ScPd4Au5 in P-1, (0 0 1) facet, 12.1 Å film; DFT-HSE06; work function Φ: 4.91 eV
Ti4NbRu5 in P4/mmm, (1 1 0) facet, 6.5 Å film; DFT-HSE06; work function Φ: 4.60 eV
MgHfIr2 in P4/mmm, (110) surface, 4.5 Å film; DFT-HSE06 (remark: doubtful); work function Φ: 4.25 eV
Sc4PtCu2Al in R-3m, (11-20) facet, 11.5 Å film; DFT (LDA); work function Φ: 3.36 eV
AuAsTe4 in C2/m, (0 1 0) facet, 8.4 Å film; MGGAC; work function Φ: 4.58 eV
Zr3Ti2Zn in P4/mmm, (1 1 0) facet, 6.4 Å film; DFT (LDA); work function Φ: 4.08 eV
Ti2Pd3 in Cmcm, (0 1 0) facet, 9.4 Å film; DFT-HSE06; work function Φ: 4.37 eV
Mg2Pd3Zn4 in C2/m, (010) surface, 3.9 Å film; MS-PBEl; work function Φ: 3.26 eV
Ge2Te3 in P-31m, sheet, 4 layers; DFT-HSE06; work function Φ: 5.17 eV
NiCu in C2/m, (001) surface, 8.5 Å film; vdW-DF-cx; work function Φ: 4.65 eV
Sr2RhZn in R3m, (11-20) facet, 6.5 Å film; r2SCAN+D3(BJ); work function Φ: 2.98 eV
PtPdTe4, (110) surface slab, about 12 Å thick (on the ordered crystal's own axes); HSEsol (remark: doubtful: this k-mesh is coarse for a metal); work function Φ: 4.93 eV
Y5PtZn4 in P4/mmm, (110) surface, 10.0 Å film; DFT-PBEsol; work function Φ: 3.45 eV
MgScAu2 in Fm-3m, (1 1 0) facet, 9.3 Å film; DFT-PBEsol; work function Φ: 3.80 eV
Zr4NS in I41md, (1 0 0) facet, 7.9 Å film; DFT-r2SCAN; work function Φ: 3.22 eV
Zr2NbIn, (110) surface slab, about 12 Å thick, with Al for the outermost In; DFT-r2SCAN; work function Φ: 4.19 eV
LaAu4AgGa2 in R-3m, (11-20) surface, 11.1 Å film; HSEsol; work function Φ: 4.09 eV
Hf5MoN6 in P-62m, (10-10) surface, 9.2 Å film; DFT-HSE06; work function Φ: 3.79 eV
Hf6Zr2Ti2Se19Cl, sheet; DFT-r2SCAN; work function Φ: 5.05 eV
AgCu in R-3m, (11-20) facet, 6.9 Å film; DFT-PBEsol; work function Φ: 4.31 eV
IrCu8 in I4/mmm, (1 0 0) facet, 7.6 Å film; optB86b-vdW; work function Φ: 4.68 eV
Mg2PtAg3O6 in C2/m, (1 0 0) facet, 7.6 Å film; DFT (LDA); work function Φ: 5.89 eV
Al, (10-11) film, about 11 Å thick, with Co for the outermost Al; DFT-PBEsol; work function Φ: 4.51 eV
AlB2-type YSi2, (10-11) facet, 10.4 Å film; DFT-HSE06; work function Φ: 4.00 eV [expt.: YSi2 (phase not stated): work function 3.26 eV]
V3W3Ge2 in R32, (10-10) facet, 3.9 Å film; vdW-DF3-opt2; work function Φ: 4.48 eV
Hf2TaMoSi2 in Pmc21, (010) surface, 16.5 Å film; vdW-DF-cx; work function Φ: 3.81 eV
B2 RhZn, (1 1 0) facet, 6.3 Å film; BLYP; work function Φ: 4.33 eV
NaAlP2Se6, neutral Na vacancy (V_Na) in a sheet, 40-atom cell; DFT-PBEsol; work function Φ: 6.11 eV
WCuAl in P3112, (0001) facet, 10.6 Å film; DFT-r2SCAN; work function Φ: 4.56 eV
Y3Pt2Ni in P4/mmm, (110) surface, 12.1 Å film; DFT-HSE06; work function Φ: 3.20 eV
L10 CoNi, (1 1 0) facet, 6.9 Å film; WC; work function Φ: 4.57 eV
Ba2LaRh in P4/nmm, (100) surface, 8.2 Å film; DFT-PBEsol; work function Φ: 2.43 eV